DFT results

HSE06 run on H_i point defect near the interface of a-HfO2 on a-SiO2, host a-SiO2, depth from interface 2: 0.5 Å, bonded neighbors: 1 O at q = +1, 1 Si at q = -1 (remark: one site in one model; one charge is only metastable; the H stays a proton, with its electrons on the stack's own atoms; this method missed its lab check; includes rebonding) finished: charge transition level above the a-HfO2 VBM for 0 → +1, at the fixed geometry of the initial charge state = 3.01 eV, reorganisation energy released in charge state +1 after vertical charge transition from 0 = 2.58 eV, ΔQ (+1/0) = 14.6 amu^½ Å
HSE06 run on near-interface oxygen vacancy in a-HfO2/a-Al2O3, site in the amorphous Al2O3 film, 4.2 Å off interface 2, CN = 3 (Al) (remark: one site in one model; a metastable level; this method missed its lab check; includes rebonding) finished: charge transition level above the a-HfO2 VBM for +1 → 0, at the fixed geometry of the initial charge state = 5.49 eV, reorganisation energy released in charge state 0 after vertical charge transition from +1 = 2.44 eV, charge transition level above the a-HfO2 VBM for 0 → +1, at the fixed geometry of the initial charge state = 1.21 eV, reorganisation energy released in charge state +1 after vertical charge transition from 0 = 1.84 eV, ΔQ (+1/0) = 9.4 amu^½ Å